We ran DFT (r2SCAN) on Rb2OsF6 (P-3m1) and found that its lattice parameter a is 5.968 Å and its lattice constant c is 4.764 Å.

When Ag5In2Sn2 (P-1) is calculated with hybrid DFT (HSE06), the calculated band gap is 0.00 eV.

We ran hybrid DFT (HSE06) on YAl3O6 (C2/c) and found that its minimum interatomic distance is 1.737 Å.

When a (10-10)-oriented film of Ti6SnSb2 (thickness: approx. 12 Å, indexing: ordered cell, substitution: Zr for outermost Ti) is calculated with PBEsol+DMFT, the largest persistent d-electron local moment in the paramagnet is 0.413 μB, the max. d-shell μ_inst is 1.712 μB and the quasiparticle mass enhancement factor m*/mb is 1.226.

We ran optB88-vdW on VNCl4 (P-1) and found that its calculated maximum gap around the Fermi energy is 1.196 eV and its calculated occupied-unoccupied gap is 1.196 eV.

When the Mo_Ni^0 defect (site 1 of 2) in D022 MoNi3 (supercell of 36 atoms, under molybdenum-rich conditions) is calculated with PET-MAD-S 1.6 (machine-learned potential), the defect formation enthalpy ΔHf is 0.93 eV.

When the V_N^0 defect in In2Al2NP3 (P3m1) (calculated in a cell of 32 atoms) is calculated with DFT (r2SCAN), the mean radial displacement of the defect's first coordination shell (positive outward) is -0.032 Å and the largest displacement magnitude among host-lattice atoms is 0.479 Å.

When the H_i^0 defect in PdF5 (C2/c) (calculated in a cell of 36 atoms) is calculated with rVV10, the N(E) within ~0.4 eV of EF is 0.829 states/eV per atom.

When CaScInO4 (Cmc21) is calculated with r²SCAN+rVV10 (remark: doubtful: it includes the strain energy of another functional's geometry), the formation energy is -3.02 eV/atom.

We ran OFR2 on PtTe (P42/mmc) and found that its N(E) within ~0.2 eV of EF is 0.128 states/eV per atom.

We ran r²SCAN+rVV10 on AgCuAl4 (P3m1) and found that its V/N is 15.3 Å³ per atom.

We ran PET-OMAD-S (machine-learned potential) on the (10-10) face of YCuPb (P63mc) (slab thickness = 7.9 Å) and found that its surface formation energy is 1.37 J/m².

When the (100) surface of α-YSF (P4/nmm) (3.7 Å film) is calculated with PET-OMAD-S (machine-learned potential), the surface formation energy is 0.53 J/m².

We ran HSEsol on the (11-20) face of ordered Mg0.5Cd0.25Zn0.25O (P3m1) (slab thickness = 8.3 Å) and found that its calculated direct band gap is 2.840 eV.

We ran hybrid DFT (HSE06) on the Ga_In^0 defect in ordered In0.4Ga0.6As0.6Sb0.4 (I-4m2) (calculated in a cell of 30 atoms) and found that its calculated maximum gap around the Fermi energy is 0.383 eV and its calculated occupied-unoccupied gap is 0.383 eV.

When the Pb_Mg defect (site 3 of 3) in Mg3NbIr4 (P4/mmm) (on 1 of 12 sublattice sites) is calculated with DFT (r2SCAN), the N(E) within ~0.4 eV of EF is 0.179 states/eV per atom.

We ran DFT (r2SCAN) on Fe15Pd (Pm-3m) and found that its lattice parameter a is 5.765 Å.

We ran hybrid DFT (HSE06) on the Ga_Sn defect in Fe2MnSnN (P4/mmm) (with 12.5% gallium) (remark: doubtful) and found that its net spin magnetic moment per cell is 37.41 μB and its highest spin magnetic moment among all atomic sites is 3.379 μB.

When the (001) face of ordered Si0.5Sn0.5 (P4322) (11.9-Å-thick slab passivated with hydrogen) is calculated with MS1, the E_vac − E_VBM is 5.01 eV.

We ran DFT (r2SCAN) on the V_Cu^0 defect (site 1 of 3) in CoNiCu3Al5 (P4mm) (calculated in a cell of 40 atoms) and found that its mean radial displacement of the defect's first coordination shell (positive outward) is -0.043 Å and its largest displacement magnitude among host-lattice atoms is 0.104 Å.

When the V_Ru^0 defect in RuGaF6 (R-3) (calculated in a cell of 32 atoms) is calculated with DFT (r2SCAN), the mean radial displacement of the defect's first coordination shell (positive outward) is 0.251 Å and the largest displacement magnitude among host-lattice atoms is 0.252 Å.

We ran HISS on ordered Sc4Al0.5In0.5SeS2 (C2/m) and found that its V/N is 19.6 Å³ per atom.

We ran DFT (r2SCAN) on a vanadium-for-W substitution in cation-ordered wurtzite Zn3WN4 (on 1 of 4 sublattice sites) and found that its lattice parameter a is 6.478 Å, its b-axis lattice constant is 5.608 Å, its lattice constant c is 5.294 Å, its mean dopant-site bond length (CN = 4) is 1.817 Å and its relative change in volume per atom is -1.303 %.

When a two-dimensional (2D) nanosheet of HfSTe (Pm) (1 layer thick) is calculated with HSE06+D3(BJ) (remark: doubtful: the cells may differ in a second way, such as a distortion that only some of them made, so their differences needn't come from the stated change), the electron affinity χ is 4.71 eV.

We ran optB86b-vdW on the V_Ru^0 defect (6-fold site) in Hf4Ru7Si6 (Im-3m) (calculated in a cell of 34 atoms) and found that its N(E) within ~0.4 eV of EF is 0.706 states/eV per atom.

When a neutral Hg interstitial in Hg5ZnS6 (P3m1) (36-atom cell, from the pure elements) is calculated with AM05 (remark: doubtful: it includes the strain energy of another functional's geometry), the defect formation enthalpy ΔHf is 1.35 eV.

We ran rev-vdW-DF2 on Mn3Fe4Co (Pmm2) (remark: doubtful) and found that its calculated band gap is 0.00 eV.

When CaNi2Ga2 (P4/nmm) is calculated with hybrid DFT (HSE06), the N(E) within ~0.2 eV of EF is 0.446 states/eV per atom.

When the (100) surface of CaAl4 (I4/mmm) (6.4 Å film) is calculated with DFT (r2SCAN), the surface formation energy is 0.92 J/m².

When the (100) surface of HfSbTe (Immm) (3.8 Å film) is calculated with DFT (r2SCAN), the mean distance to the closest neighbouring atom is 2.760 Å, the film thickness (nucleus to nucleus) is 2.932 Å and the minimum interatomic distance is 2.735 Å.

We ran DFT (r2SCAN) on the La_Ca defect in ordered CaPd2Ge1.5Si0.5 (C222) (on 1 of 6 sublattice sites) and found that its lattice parameter a is 5.964 Å, its b-axis lattice constant is 6.063 Å, its lattice constant c is 10.26 Å, its mean dopant-site bond length (CN = 16) is 3.311 Å and its relative change in volume per atom is 0.818 %.

When the C_i^0 defect in TaTi3C4 (Cmmm) (32-atom supercell, referenced to the pure elements) is calculated with DFT (r2SCAN), the defect formation enthalpy ΔHf is 4.26 eV.